DFT results

[r2SCAN+rVV10 on rescaled r2SCAN geometries] NbC in Fm-3m, N trapped at a vacancy of C, N next to 6 Nb, including the vacancy's formation, N taken from N2 gas, removed C referred to the pure element (remark: not checked against measurements; the defect's cell may have distorted, which slightly raises its energy): solution energy without ZPE correction = -1.13 eV, zero-point-corrected dissolution energy (zero-point term from r²SCAN) = -1.13 eV
[DFT (r2SCAN)] cubic AlAs in F-43m, relaxed [100] tensile loading at a fixed hydrostatic pressure of −2 GPa, stress and strain measured from equilibrium at that pressure: strain enthalpy at 1% tensile strain = 0.6 meV atom⁻¹, strain enthalpy at 2.5% tensile strain = 3.8 meV atom⁻¹, strain enthalpy at 5% tensile strain = 15.3 meV atom⁻¹, strain enthalpy at 7.5% tensile strain = 34.9 meV atom⁻¹, strain enthalpy at 10% tensile strain = 62.7 meV atom⁻¹, strain enthalpy at 12.5% tensile strain = 98.4 meV atom⁻¹